{"formula": "α-AlF3(01-12) with one added AlF3 unit", "case": "ligand transfer F* + TiCl4 → Cl* + TiFCl3, which hands Cl to the added Al atom (originally bonded to 5 F), 1.92 nm² cell", "xc": "r2SCAN+rVV10", "d(Cl–Al) of the new bond in the product [Å]": 2.06}